Computed values

intermetallic FeRhAg in P4/nmm, #129 | DFT-PBEsol (remark: not the ground state) | mass density: 10.61 g/cm³ | mean nearest-neighbour (NN) spacing: 2.605 Å | a: 2.702 Å | unit cell dimension c: 11.43 Å | ⟨d⟩ from the Ag site to its 12 NNs: 2.786 Å